Calculated properties

At the the RPA on two polymorphs (on r²SCAN's orbitals) level, FeSi-type PtGa shows a RPA total-energy difference with respect to the other phase (positive if this one is higher) of -27 meV atom⁻¹.

At the the RPA on two polymorphs (on r²SCAN's orbitals) level, ZrNiGe half-Heusler shows a RPA total-energy difference with respect to the other phase (positive if this one is higher) of 15 meV atom⁻¹.